Al3 Co1 Ta2 (space group R3̄m, #166), at p = 7.5 GPa; DFT (r2SCAN); density of states within about 0.2 eV of the Fermi level 0.721 states/eV per atom; Drude plasma energy (mean over directions) 3.518 eV; Drude plasma energy (in the basal plane) 3.417 eV; resistivity times mean free path, ρλ (mean over directions) 13.67 10⁻¹⁶ Ω m²; resistivity times mean free path, ρλ (in the basal plane) 14.53 10⁻¹⁶ Ω m²; resistivity times mean free path, ρλ (along c) 12.22 10⁻¹⁶ Ω m²
La1 P2 Pt2 Sr1 (space group P3̄m1, #164); vdW-DF-cx; density of states within about 0.2 eV of the Fermi level 0.219 states/eV per atom
C4 Si3 W1 (space group Amm2, #38), -1.5% (001) biaxial strain; rSCAN; density of states within about 0.2 eV of the Fermi level 0.228 states/eV per atom
Co2 Ga1 Mg3 (space group P4/mmm, #123); DFT (PBEsol); density of states within about 0.2 eV of the Fermi level 1.075 states/eV per atom; spin polarisation near the Fermi level -64.36 %; shear modulus (Hill average) 35.76 GPa; Young's modulus (Hill average) 92.26 GPa; elastic constant C11 101.0 GPa; elastic constant C12 67.70 GPa